- oxygen vacancy with F added, close to the interface between Al₂O₃ and As-terminated GaAs(001), 1.8 Å into amorphous Al₂O₃ from interface 1, the upper As-terminated GaAs(001) face against Al₂O₃: HISS (remark: one site in one model; shallow levels aren't counted; includes a wider rearrangement of the stack; its depth differs with its charge) stable charge state at the VBM of GaAs 1 e, charge state with the lowest formation energy for E_F at the CBM of GaAs -1 e